Simulation summary

Calculations on an O atom (bonded to 1 In, 1 Ga and 1 Zn at 1.82 to 2.10 Å) in amorphous phase of InGaZnO₄ (3 K/ps quench) (quenched, defect-free, sample ID 5) with HSE06 on r²SCAN geometries (remark: such values missed their lab check; a learned potential made the glass) yield a ¹⁷O quadrupolar coupling constant C_Q of 3.71 MHz.